Simulation summary

* gas-phase protolysis Pt(acac)2 + N2H4 → Pt(NH2NH)(acac) + Hacac, Hacac: acetylacetone (enol), acac: acetylacetonate: ωB97M-V//ωB97X-D3(BJ) (remark: this method missed its lab check on activation energies) activation enthalpy at 298 K (from separated reactants, singlet path) 72.5 kJ/mol
* gas-phase reaction Hf(MeCp)2Me(OMe) + HF → Hf(MeCp)2MeF + MeOH: ωB97M-V//PBE0-D3(BJ) (remark: not checked against measurements; the reactants first form a complex; the barrier from the reactants' complex may be much higher) activation enthalpy at 298 K (one step, from separated reactants) -25.3 kJ/mol, Gibbs energy of activation at 298 K and 1 bar (one step, from separated reactants) 23 kJ/mol, Gibbs energy of activation at 500 K and 1 bar (one step, from separated reactants) 56 kJ/mol, Gibbs energy of activation at 700 K and 1 bar (one step, from separated reactants) 89 kJ/mol
* gas-phase reaction Zr(NMe2)3(NiPr2) → ZrH(NMe2)3 + iPrN=CMe2: r2SCAN-D4//PBE0-D3(BJ) (remark: not checked against measurements; the saddle lies below the separated products) activation enthalpy at 298 K (one step) 146.2 kJ/mol
* gas-phase silylation reaction SiHCl3 + Si2H6 → SiH3SiCl3 + SiH4: r2SCAN-D4//ωB97X-D3(BJ) (remark: not checked against measurements) activation enthalpy at 298 K (from separated reactants, singlet path) 241.3 kJ/mol
* gas-phase ligand exchange Ni(CH2CHCH2)Cp + Zn(C2H5)2 → Ni(C2H5)Cp + Zn(CH2CHCH2)(C2H5): ωB97M-V//ωB97X-D3(BJ) (remark: not checked against measurements; the saddle lies below the separated products) activation enthalpy at 298 K (from separated reactants, singlet path) 8.3 kJ/mol
* gas-phase reaction ZnCl2 + H2S → ZnCl(SH) + HCl: CCSD(T)//PBE0-D3(BJ) (remark: not checked against measurements; the barrier from the reactants' complex may be much higher) activation enthalpy at 298 K (one step, from separated reactants) 30.9 kJ/mol
* gas-phase oxidative addition Pt(CH3)2(cod) + SiH2Cl2 → PtH(SiHCl2)(CH3)2(cod), cod: 1,5-cyclooctadiene: PBE0-D3(BJ)//ωB97X-D3(BJ) (remark: the same calculation in ωB97M-V missed its lab check on activation energies) activation enthalpy at 298 K (from separated reactants, singlet path) 37.3 kJ/mol
* the gas-phase reaction Y(MeCp)3 + H2O → Y(MeCp)2(OH) + MeCpH: ωB97M(2)//PBE0-D3(BJ) (remark: not checked against measurements; the saddle lies below the separated products; the barrier from the reactants' complex may be much higher) activation enthalpy at 298 K (one step, from separated reactants) 13.3 kJ/mol